Task: estimate the r2SCAN meta-GGA result for rhombohedral Li<sub>4</sub>NCl (R-3m, No. 166).
Answer: low-frequency dielectric constant 9.0

Q: What does r2SCAN meta-GGA give for RbVMoO6 (Pnma)?
A: The low-frequency dielectric constant is 11.0.